First-principles data

Within r²SCAN on HSE06 geometries, the V_Ga defect in β-Ga2O3 (C2/m) (charge -1, spin 1, on the Ga site with 4 O at a mean 1.84 Å, about C2h symmetry, nucleus: Ga with 6 O at 1.92 to 2.09 Å, 1.97 Å from the atom with the most spin, mean of 4 alike) is found to have a CQ(⁶⁹Ga) of 11.5 MHz and an integrated spin magnetization in the atom's Voronoi volume of -0.007 electrons. Within PBEsol on HSE06 geometries, Mg on Ga's site next to a vacancy of N in wurtzite GaN (P63mc) (charge +1, spin 1/2, about Cs symmetry, nucleus: Ga with 4 N at 1.93 to 1.98 Å, 3.06 Å from the atom with the most spin, mean of 2 alike, the higher in isotropic coupling's size of 2 such) (remark: this charge is never the stable one) is found to have a CQ(⁶⁹Ga) of 11.8 MHz and an integrated spin magnetization in the atom's Voronoi volume of 0.005 electrons. F_i-H_i in InGaZnO4 (P2/m) (Ga and Zn ordered in rows, charge +1, spin 1/2, about C1 symmetry, nucleus: Ga with 5 O at 1.88 to 2.07 Å, 1.91 Å from the atom with the most spin) was studied in DD-PBE0 on HSE06 geometries (remark: a lower, rearranged state exists), where its CQ(⁶⁹Ga) equals 13.3 MHz and its integrated spin magnetization in the atom's Voronoi volume equals -0.012 electrons. Within r²SCAN on HSE06 geometries, Ga on Si's site next to N on O's site in α-quartz SiO2 (P3221) (charge +1, spin 1/2, about C1 symmetry, nucleus: Ga with 3 O at 1.74 to 2.06 Å and 1 N at 1.95 Å, part of the defect, 1.95 Å from the atom with the most spin) is found to have a CQ(⁶⁹Ga) of -56.4 MHz and an integrated spin magnetization in the atom's Voronoi volume of -0.006 electrons.